[DFT (r2SCAN)] R3m InGaZnO4 with 25% of the In atoms replaced by La (3.1×10²¹ cm⁻³), crystal with Ga and Zn in separate layers, periodic array of neutral dopants, at the undoped r2SCAN lattice, no spin-orbit coupling (remark: the same calculation in HSE06 missed its lab check): calculated shift in bandgap energy from the undoped to the doped crystal (host-like band edges) = 0.326 eV